Simulation summary

Crystal; Space group; System; Theory; Remark; Result
monoclinic ZrO2; P21/c; Mn on Zr's site, net spin 4 μB at charge +1 and 3 μB at charge 0; DFT (r2SCAN); the spin is unsure; "mass-weighted displacement ΔQ between charge states +1 and 0 1.90 amu^½ Å; ΔR_max between charge states +1 and 0 0.12 Å"
amorphous phase of In-Ga-Zn-O with 3:2:1 cation stoichiometry; -; "O atom (neighbours Ga at 1.93 Å (which has 4 O), In at 2.18 Å (6 O), In at 2.26 Å (4 O), In at 2.27 Å (6 O); 2.56 Å from the defect) at an O vacancy (charge 0; the missing O was bonded to 2 In and 1 Ga; nearest metals In at 1.5 Å, In at 1.8 Å, Ga at 2.2 Å, In at 3.6 Å and Ga at 3.7 Å)"; LAK on r²SCAN geometries; "such values missed their lab check; a learned potential made the glass; the structure isn't a minimum in HSE06"; "nuclear quadrupole coupling constant C_Q of ¹⁷O -3.46 MHz; electric field gradient asymmetry parameter 0.74"
monoclinic HfO2, space group P21/c, with Y on 6.25% and Nb on 6.25% of cation sites; -; in-plane lattice fixed to the polar phase's (001) plane at -2% biaxial strain, most stable orientation of this phase, one Hf28Y2Nb2O64 special quasirandom structure; HSE06 on r²SCAN+rVV10 geometries; not checked against measurements; total energy relative to the ferroelectric orthorhombic (Pca2_1) film -48.6 meV per formula unit
reactant complex of the gas-phase ligand exchange Sb(N(CH3)2)3 + SiH2Cl2 → Sb(N(CH3)2)2Cl + SiH2ClN(CH3)2; -; singlet spin state; ωB97M-V//ωB97X-D3(BJ); not checked against measurements; enthalpy at 298 K with respect to the infinitely separated reactants -34.9 kJ/mol
reaction Al(CH3CH(CH2)CH3)2(acac)* → Al(CH3CH(CH2)CH3)(acac)* + CH3CH(CH2)CH3* on Al-terminated NiAl(100); -; acac: acetylacetonate; r²SCAN+rVV10//rev-vdW-DF2; this method puts whole depositions too far uphill; ΔE_rxn (species adsorbed separately) -0.71 eV
hafnon (hafnium(IV) silicate); -; carbon interstitial, lowest-energy state along the hop path; hybrid DFT (HSE06); "a rival form or path lies close; not checked against measurements"; "relaxation volume ΔV_rel of the +4 charge state, Fermi energy at the valence band edge 10.3 Å³; relaxation volume of the defect with charge +4, electron chemical potential at the CBM 26.1 Å³"
amorphous phase of In-Ga-Zn-O with 1:1:2 cation stoichiometry; -; "O atom (bonded to 1 Ga and 2 Zn; 3.21 Å from the defect) at interstitial H (charge -1; as H on metal; nearest metals Ga at 1.6 Å, In at 2.2 Å, Zn at 2.6 Å, Zn at 2.7 Å and Ga at 3.6 Å)"; LAK on r²SCAN geometries; "such values missed their lab check; a learned potential made the glass; usually not the lowest form at this charge; includes a lasting rearrangement of the glass"; nuclear quadrupole coupling constant C_Q of ¹⁷O 4.24 MHz
unpassivated Ge(100) p(2×2) surface with buckled dimers; -; reaction H2O → OH* + H* (dissociative adsorption), 1.28 nm² supercell; transition-state theory on rev-vdW-DF2//r²SCAN+rVV10; r2SCAN+rVV10 missed its lab check on barriers; "log10 of the reaction rate per free site in s⁻¹ from the gas at 1 Torr and 100 °C -0.7; log10 of the reaction rate per free site in s⁻¹ from the gas at 1 Torr and 200 °C -0.2; log10 of the reaction rate per free site in s⁻¹ from the gas at 1 Torr and 300 °C 0.1; log10 of the reaction rate per free site in s⁻¹ from the gas at 1 Torr and 400 °C 0.4; base-10 logarithm of the rate constant (s⁻¹) at 100 °C, with the adsorbed state as the initial state 3.9; base-10 logarithm of the rate constant (s⁻¹) at 200 °C, with the adsorbed state as the initial state 5.5"
hydroxylated α-cristobalite SiO2(101) (single silanols, 4.9 OH/nm²); -; "reaction O-La(C5H5)2* + H2O → O-La(C5H5)(OH)* + CpH (co-reactant's ligand exchange; following O-H* + LaCp3 → O-La(C5H5)2* + CpH; the grafted La is bonded to two O and two OH of the surface), cell area 1.63 nm²"; r²SCAN+rVV10; -; "slab HOMO energy vs. vacuum before reaction -5.69 eV; vacuum-referenced LUMO level of the slab prior to the reaction -1.69 eV; change in outward electric dipole moment per cell on forming the activated complex from the unreacted surface -0.03 e Å"
wurtzite aluminium nitride; P6_3mc; silicon–lithium defect pair (Si(Al)–Li(Al)), q = -1; DFT (r2SCAN); such values missed their lab check, which had only other elements; "initial-state Al 2p core-level binding-energy shift relative to the perfect crystal (single atom 2.6 Å from the defect center, lower value of the 2 inequivalent sites at that distance) -0.57 eV; initial-state ΔEB(Al 2p) w.r.t. perfect crystal (one atom at r = 2.6 Å from defect center, higher-valued of 2 site types at this r) -0.46 eV; initial-state Al 2p core-level binding energy shift relative to the pristine crystal for an atom 2.7 Å from the defect center -0.47 eV; mean initial-state Al 2p binding energy shift of 2 atoms at 3.4 Å from the defect centre, relative to the pristine crystal -0.78 eV; mean initial-state Al 2p binding energy shift of 2 atoms at 4.0 Å from the defect centre, relative to the pristine crystal -0.79 eV; mean initial-state Al 2p binding energy shift of 2 atoms at 4.1 Å from the defect centre, relative to the pristine crystal -0.84 eV"
free-standing 4-cation-layer film of hexagonal P-3m1 La2O3 with (0001) faces; -; NH-substituted ending, 3 surface O exchanged for NH on each face per 53 Å² cell, 2×2, Miller indices referred to a 3.9 × 3.9 × 6.1 Å cell; r²SCAN+rVV10; "not checked against measurements; sensitive to the arrangement of H"; "absolute difference in E_vac between the top and bottom surfaces 0.00 eV; IE shift vs. bare film (from bulk Ev, avg. of both faces) -0.20 eV"
amorphous In-Ga-Zn oxide (In:Ga:Zn = 1:4:1); -; "In atom (bonded to 6 O; 3.94 Å from the defect) at an O vacancy holding one H (charge +1; as H on metal; the missing O was bonded to 2 Ga; nearest metals Ga at 1.8 Å, Ga at 2.4 Å, Zn at 2.7 Å, Ga at 2.9 Å and Zn at 3.0 Å)"; DFT (r2SCAN); "such values missed their lab check, which had only other elements; a learned potential made the glass"; "¹¹⁵In C_Q 258 MHz; electric field gradient asymmetry parameter 0.82"
hexagonal gallium mononitride; -; lithium–manganese defect pair (Li(i)–Mn(Ga)), charge +1, spin 2, about C1 symmetry, nucleus: Mn with 4 N at 1.91 to 2.13 Å and 1 Li at 2.35 Å, part of the defect and with the most spin; hybrid DFT (HSE06); -; "Voronoi spin population of the atom 3.804 electrons; l = 0 projected spin population in the atom's PAW sphere 0.029 electrons; integrated p spin density inside the atomic PAW sphere 0.056 electrons; d-orbital spin population in the atom's PAW sphere 3.641 electrons"
amorphous Ga-Zn oxide (Ga:Zn = 2:1); -; "Zn atom (bonded to 4 O; 3.40 Å from the defect) at interstitial H (charge -1; as H on metal; nearest metals Ga at 1.6 Å, Zn at 1.8 Å, Ga at 3.0 Å, Ga at 3.1 Å and Ga at 3.2 Å)"; DFT (r2SCAN); "not checked against measurements; a learned potential made the glass; usually not the lowest form at this charge; includes a lasting rearrangement of the glass; without the cell's charged background, about 0.2 eV higher per unit of positive charge; with the core hole its sign may differ"; "initial-state chemical shift of the Zn 1s binding energy from its mean in the defect-free film 0.14 eV; Zn 1s binding energy shift in the initial-state approximation, relative to the same atom without the defect 0.41 eV"
amorphous In-Ga oxide (In:Ga = 2:1); -; "In atom (bonded to 6 O; 2.51 Å from the defect) at interstitial H (charge -1; as a hydroxyl; nearest metals Ga at 2.3 Å, In at 2.4 Å, In at 2.5 Å, In at 2.7 Å and In at 2.8 Å)"; LAK on r²SCAN geometries; "such values missed their lab check, which had only other elements; a learned potential made the glass; it may ionize in a larger cell; metals trap two of the electrons, and in HSE06 such forms are almost never as stable as charge +1"; ¹¹⁵In C_Q 248 MHz
an extra Pt atom in amorphous ZrB2; -; relaxed from the largest voids, mean over sites; PBEsol on r²SCAN geometries; "not checked against measurements; a learned potential made the glass"; incorporation energy with respect to bulk Pt -0.93 eV
2H-phase MoTe2 (P63/mmc) with 12.5% substitution of V for Mo (dopant density 1.6×10²¹ cm⁻³); -; layered bulk, neutral dopants in a periodic supercell, undoped r2SCAN+rVV10 lattice parameters, without SOC; HSE06 on r²SCAN+rVV10 geometries; "not checked against measurements; the valence band edge is ill-defined"; "mean energy of the majority-spin V d level in the conduction band relative to the VBM 1.38 eV; bottom of the majority-spin V d level in the conduction band, above the valence band edge 0.94 eV; top of the spin-majority V d-derived band in the CB, measured from the VBM 1.70 eV; occupation of the V d level in the conduction band in the majority-spin channel 0.0 %; V character of the majority spin V d-derived conduction-band level 33 %"
the reaction Ti(CH3)Cl3* + SiI3* → Ti(CH3)Cl2* + SiClI3* on Si/Ti-terminated Ti5Si3(0001); -; -; harmonic transition-state theory on r²SCAN+rVV10//rev-vdW-DF2; "the same calculation in rev-vdW-DF2 missed its lab check on barriers; run without spin, with rev-vdW-DF2's change with spin added; the program warned about an electronic state; only an estimate, as no saddle converged"; "log10 k_fwd (s⁻¹ per site, unit coverages) at 200 °C -6.9; log10 k_fwd (s⁻¹ per site, unit coverages) at 300 °C -3.5; log10 k_fwd (s⁻¹ per site, unit coverages) at 400 °C -1.1"
single Ag atom adsorbed on Cu(100) at a biaxial strain of −3%; -; -; RPBE; not checked against measurements; Ea for hopping along the fast-diffusion direction 0.294 eV
reaction of H3PO4(aq) with the low-k SiOCH model cluster Si(CH3)(OH)2-OSiH3 that cleaves the Si–O bond; -; microsolvated by 2 extra waters, 1 mol/L etchant, associative route; B3LYP-D4/C-PCM; this method missed its lab check; Gibbs free energy rise ΔG (25 °C, between the two barrier-defining points of ωB97M-V) 76.7 kJ/mol
borophosphosilicate glass with three B and two P to 14 Si (modelled as Si28B6P4O75); -; reaction Si-O + HBr → Si-Br + H-O of one molecule with one Si-O bond, at one 1.62 Å bond picked for a low transition state, with the attacked Si bonded to 4 O, and the leaving O to 1 B and 1 Si at an angle of 123° to the bond, with the molecule beside it, before it reacts; r²SCAN+rVV10; the glass is a bond-switching model; "Bader charge on the attacked Si atom 3.26 e; Bader charge of the leaving oxygen -1.62 e; AIM charge on the bromine atom from the reactant molecule -0.17 e; net atomic charge of the transferred H from Bader analysis 0.20 e"
a 2-atom Bi cluster on bare MgO(100); -; lowest form found, unreacted with the surface; DFT (PBEsol); the same calculation in r2SCAN+rVV10 missed its lab check; "Eb/n relative to isolated adatoms (positive = attractive) 1.24 eV; energy to remove one atom from the cluster as an isolated adatom 2.47 eV; per-atom atomization energy of the supported cluster, to free atoms and the bare surface 1.77 eV"
tetragonal IrO2 (iridium(IV) oxide); P4_2/mnm; La dissolved, chemical potentials bounded by the elemental phases or spontaneous vacancy formation, competing compounds not considered; PBEsol on r²SCAN geometries; "the same calculation in r2SCAN missed its lab check; this route is in doubt"; "activation energy for Ir-vacancy-mediated diffusion at equilibrium under Ir-rich conditions, referenced to the most stable site 6.46 eV; equilibrium activation energy for diffusion by the Ir vacancy mechanism, relative to its most stable site (O-rich limit) 3.81 eV"
layered hexagonal (held flat) GaN with Be on 25% of the cation sites and Hf on 25% of the cation sites; -; stress-free, one quasi-random Ga24Be12Hf12N48 cell; r²SCAN+rVV10; not checked against measurements; "lattice constant a 3.313 Å; unit-cell parameter c 4.694 Å"